Relaxed structures from a DFT study of the aqueous cleavage of the Zr-O bond of Zr(OH)F2-OZr(OH)3 (a cluster model of ZrO2) by HCl; 3 further explicit waters, its parts already together

They can include metastable forms and fragments. Learned potentials proposed many of the starting structures.

The reactants' complex (1 Cl, 2 F, 11 H, 8 O and 2 Zr atoms, singlet), relaxed in B3LYP-D4 in a continuum of water:
24
pbc="F F F"
O 0.813 1.855 0.673
Zr 1.044 0.1 -0.327
O 2.561 -0.491 1.37
O 1.298 -2.098 -0.914
O -0.539 0.436 -1.481
Zr -2.408 0.939 -1.185
O -2.809 0.012 0.555
F -3.186 2.497 -2.153
F -3.312 -0.349 -2.403
Cl -0.098 -3.956 1.034
O 2.583 0.441 -1.506
O -0.338 -0.903 1.192
O -1.619 2.651 0.121
H 1.308 2.19 1.434
H 3.356 -0.982 1.103
H 2.18 -2.409 -1.174
H -3.399 0.3 1.267
H 2.211 -0.954 2.149
H 3.37 0.048 -1.904
H -1.29 -0.628 1.073
H 0.898 -2.807 -0.332
H -0.329 -1.895 1.245
H -0.672 2.459 0.418
H -1.622 3.544 -0.255

The products' complex (1 Cl, 2 F, 11 H, 8 O and 2 Zr atoms, singlet), relaxed in B3LYP-D4 in a continuum of water:
24
pbc="F F F"
O 0.541 -1.046 1.778
Zr 0.92 0.969 1.766
O 0.324 2.175 3.26
O -1.288 0.973 1.191
O 1.123 1.753 -0.117
Zr -1.097 -1.318 -2.132
O -2.164 -0.811 -0.476
F -2.171 -0.512 -3.58
F -1.984 -3.08 -2.207
Cl 0.718 -2.095 -3.735
O 2.81 0.929 2.243
O -0.216 0.718 -2.031
O 0.482 -1.862 -0.669
H 1.123 -1.631 2.286
H -0.61 2.359 3.436
H -1.696 1.823 0.964
H -2.669 -1.464 0.031
H 2.003 2.032 -0.412
H 0.331 1.134 -1.27
H 3.758 0.869 2.402
H -1.642 0.291 0.53
H -0.483 1.428 -2.635
H 1.393 -2.063 -0.933
H 0.494 -1.57 0.309

An intermediate (1 Cl, 2 F, 11 H, 8 O and 2 Zr atoms, singlet), relaxed in B3LYP-D4 in a continuum of water:
24
pbc="F F F"
O -1.069 1.813 -0.535
Zr -1.432 0.191 0.656
O -2.908 -0.634 -0.403
O 0.487 0.74 1.791
O 0.031 -1.076 -0.356
Zr 1.85 -0.698 -1.457
O 2.447 0.45 0.115
F 2.62 -2.43 -0.895
F 3.399 -0.143 -2.573
Cl 0.748 -1.758 -3.505
O -2.461 0.991 2.142
O 0.806 1.176 -2.194
O -1.315 -1.652 2.091
H 0.051 1.487 -1.584
H -2.881 -1.157 -1.215
H 0.501 1.608 2.222
H 3.037 1.213 0.038
H -0.297 -1.984 -0.455
H 0.462 1.196 -3.101
H -2.513 1.026 3.106
H 1.309 0.688 1.204
H -0.881 2.683 -0.152
H -0.543 -2.237 2.022
H -1.449 -1.492 3.039

An intermediate (1 Cl, 2 F, 11 H, 8 O and 2 Zr atoms, singlet), relaxed in B3LYP-D4 in a continuum of water:
24
pbc="F F F"
O -0.028 -1.259 1.452
Zr 0.86 -1.456 -0.626
O 2.097 -1.388 -2.18
O 1.902 0.482 0.142
O -0.654 -0.322 -1.217
Zr -1.699 1.221 -0.608
O -1.881 0.544 1.33
F -3.518 0.549 -1.128
F -0.003 2.269 -0.039
Cl -1.704 2.671 -2.71
O 0.185 -3.314 -0.855
O -2.845 3.095 0.283
O 2.547 -2.297 0.757
H -2.775 3.964 -0.144
H 2.775 -0.781 -2.505
H 1.272 1.251 0.105
H -2.071 1.094 2.103
H 3.048 -3.057 0.418
H -2.777 3.258 1.238
H -0.431 -3.862 -0.351
H 2.701 0.756 -0.334
H -0.75 -0.549 1.536
H 3.208 -1.672 1.099
H 0.542 -1.198 2.234

An intermediate (1 Cl, 2 F, 11 H, 8 O and 2 Zr atoms, singlet), relaxed in B3LYP-D4 in a continuum of water:
24
pbc="F F F"
O 0.366 1.744 -0.963
Zr 0.052 -0.271 -1.906
O 1.219 -0.087 -3.498
O 1.842 -0.602 -0.592
O -1.163 -0.403 0.308
Zr -0.22 0.041 2.526
O 1.258 -1.209 1.824
F 0.362 0.367 4.371
F -1.985 0.986 2.641
Cl -1.508 -2.113 3.082
O -0.321 -2.221 -1.887
O 0.679 1.627 1.598
O -1.662 0.464 -2.594
H -1.561 -1.294 0.324
H 1.128 0.549 -4.222
H 2.511 0.1 -0.569
H 1.231 -2.175 1.893
H -2.107 1.321 -2.549
H 0.596 2.518 1.972
H -0.656 -2.841 -1.225
H 1.658 -0.863 0.381
H 0.507 1.747 0.047
H -1.92 0.202 0.194
H -0.306 2.417 -1.156

An intermediate (1 Cl, 2 F, 11 H, 8 O and 2 Zr atoms, singlet), relaxed in B3LYP-D4 in a continuum of water:
24
pbc="F F F"
O 0.556 1.794 -1.09
Zr 0.098 -0.225 -2.045
O 1.334 -0.073 -3.586
O 1.805 -0.702 -0.675
O -1.123 -0.323 0.121
Zr -0.265 0.091 2.453
O 1.244 -1.141 1.778
F 0.744 1.582 1.499
F -1.442 -1.49 2.742
Cl -2.344 1.58 2.339
O -0.427 -2.136 -2.145
O 0.251 0.472 4.305
O -1.535 0.669 -2.741
H -1.521 -1.213 0.158
H 1.355 0.6 -4.281
H 2.568 -0.103 -0.692
H 1.234 -2.086 1.99
H -1.9 1.56 -2.664
H -0.047 0.196 5.183
H -0.926 -2.735 -1.574
H 1.611 -0.907 0.311
H -0.052 2.521 -1.298
H -1.883 0.281 0.016
H 0.667 1.789 -0.103

A reactant or product on its own (1 Cl, 2 F, 1 H, 1 O and 1 Zr atoms, singlet), relaxed in B3LYP-D4 in a continuum of water:
6
pbc="F F F"
O 0.584 0.853 -1.116
Zr -0.163 -0.366 0.178
F -0.914 -1.878 -0.777
F 1.134 -0.853 1.53
Cl -1.981 0.782 1.278
H 1.34 1.461 -1.093
